{"formula": "AsBaMn2P", "sg": "I4mm", "xc": "r2SCAN meta-GGA", "remark": "doubtful", "formation energy per atom [eV atom⁻¹]": -0.75}
{"formula": "BaN2Zr", "sg": "I-42d", "xc": "DFT-LDA", "remark": "doubtful: it includes the strain energy of another functional's geometry", "formation energy per atom [eV atom⁻¹]": -1.51}
{"formula": "MoNbS2Se2", "sg": "P-6m2", "xc": "r²SCAN+rVV10", "formation energy per atom [eV atom⁻¹]": -1.03}
{"formula": "PdCuAsSe", "sg": "P4/nmm", "xc": "GGA-PBEsol", "formation energy per atom [eV atom⁻¹]": -0.05}
{"formula": "AlN3ScY", "sg": "C2/m", "xc": "MACE-MPA-0 (machine-learned potential)", "formation energy per atom [eV atom⁻¹]": -1.48}
{"formula": "ordered PbSi0.5Ge2.5", "sg": "Cm", "xc": "r2SCAN meta-GGA", "formation energy per atom [eV atom⁻¹]": 0.20}
{"formula": "HfTiSn2C4", "sg": "P3m1", "xc": "optPBE-vdW", "formation energy per atom [eV atom⁻¹]": 0.24}
{"formula": "Al3As4B3Sb2", "sg": "P3m1", "xc": "TM", "formation energy per atom [eV atom⁻¹]": 0.17}
{"formula": "Mo3S3Se2Te", "sg": "P3m1", "xc": "HSE06 hybrid DFT", "remark": "doubtful: it includes the strain energy of another functional's geometry", "formation energy per atom [eV atom⁻¹]": -0.45}
{"formula": "Ni2Si3", "sg": "I4/mmm", "xc": "r2SCAN meta-GGA", "formation energy per atom [eV atom⁻¹]": -0.09}
{"formula": "AgCuK2Te2", "sg": "P-6m2", "xc": "mBEEF", "formation energy per atom [eV atom⁻¹]": -0.74}
{"formula": "B5NP3Sb", "sg": "R3m", "xc": "HSE06 hybrid DFT", "remark": "doubtful: it includes the strain energy of another functional's geometry", "formation energy per atom [eV atom⁻¹]": 0.02}
{"formula": "BaSrTa2N2S4", "sg": "I4mm", "xc": "r²SCAN+rVV10", "formation energy per atom [eV atom⁻¹]": -1.56}
{"formula": "CdHg2Mg3Se2Te4", "sg": "P1", "xc": "GGA-PBEsol", "remark": "doubtful: it relaxed to a cell whose proportions differ from the given one's by over 8%", "formation energy per atom [eV atom⁻¹]": -0.60}
{"formula": "Bi4GeSTe6", "sg": "P-3m1", "xc": "PET-OMat-S (machine-learned potential)", "remark": "doubtful: it includes the strain energy of another functional's geometry", "formation energy per atom [eV atom⁻¹]": -0.22}
{"formula": "AgAlC4N4", "sg": "P-43m", "xc": "r2SCAN meta-GGA", "formation energy per atom [eV atom⁻¹]": 0.24}
{"formula": "CdF6Na2", "sg": "Fm-3m", "xc": "DFT-LDA", "formation energy per atom [eV atom⁻¹]": -2.01}
{"formula": "La6N2O2SSe3", "sg": "Cm", "xc": "r²SCAN+D3(BJ)-ATM", "remark": "doubtful: it includes the strain energy of another functional's geometry", "formation energy per atom [eV atom⁻¹]": -2.63}
{"formula": "CuTi5", "sg": "P4/mmm", "xc": "DFT-LDA", "formation energy per atom [eV atom⁻¹]": -0.03}
{"formula": "ordered Mg0.5Hg0.5S", "sg": "Cm", "xc": "optB88-vdW", "formation energy per atom [eV atom⁻¹]": -0.97}
{"formula": "Cd3Mg2Se6Zn", "sg": "C222", "xc": "DFT-LDA", "remark": "doubtful: it includes the strain energy of another functional's geometry", "formation energy per atom [eV atom⁻¹]": -0.77}
{"formula": "CsBiS2", "sg": "R-3m", "xc": "MACE-MPA-0 (machine-learned potential)", "formation energy per atom [eV atom⁻¹]": -0.77}
{"formula": "La2NSn", "sg": "R-3m", "xc": "BEEF-vdW", "formation energy per atom [eV atom⁻¹]": -0.97}
{"formula": "FeTaCSe2", "sg": "P3m1", "xc": "rev-vdW-DF2", "formation energy per atom [eV atom⁻¹]": -0.47}